r²SCAN run on NiPt3Cu12 (No. 123) finished: interband ε2 at 3 eV = 10, interband ε2 at 5 eV = 5.2
r²SCAN run on Tb3FeB7 (No. 63) finished: bare plasma frequency ωpl = 1.94 eV, vF,rms = 3.04 ×10⁵ m/s, resistivity–mean free path product (ρλ) = 41.7 ×10⁻¹⁶ Ω m², ħω_p,min = 1.69 eV, maximum Drude plasma frequency = 2.28 eV, best-axis ρλ = 30.0 ×10⁻¹⁶ Ω m²
r²SCAN run on Zn8Ga (I4/mmm) finished: color coordinate L* = 95, a* = 2, b* value = 10, chroma C* = 10
r²SCAN run on NaAgS2O3·H2O (No. 7) finished: ∂Eg/∂p = 54.4 meV/GPa, theoretical dE_g/d ln V = -1.76 eV, theoretical V(∂Eg^dir/∂V) = -1.76 eV, bulk modulus B = 32.3 GPa
HSE run on Pb5I2F8 (No. 160) finished: theoretical Eg^dir = 4.27 eV, theoretical band gap in the presence of spin-orbit coupling = 2.98 eV, theoretical spin-orbit-corrected direct band-gap energy = 3.56 eV
r²SCAN run on Sr6PtAu2 (No. 14) finished: volume = 37.8 A^3/atom
r2SCAN+rVV10 run on Y2SnP (No. 166), 119Sn nuclear gamma resonance (NGR) spectrum finished: Sn IS vs. CaSnO3 or SnO2 = 2.15 mm/s, Sn Mössbauer ΔEQ = 2.48 mm/s, Vzz(Sn) = -29.9 ×10²¹ V/m², ηQ(Sn) = 0.00
r²SCAN run on LiNiNpS3 (P21/m) finished: bare plasma frequency ωpl = 1.39 eV, vF,rms = 1.98 ×10⁵ m/s, resistivity–mean free path product (ρλ) = 55.9 ×10⁻¹⁶ Ω m², ħω_p,min = 0.04 eV, maximum Drude plasma frequency = 2.37 eV, best-axis ρλ = 19.9 ×10⁻¹⁶ Ω m²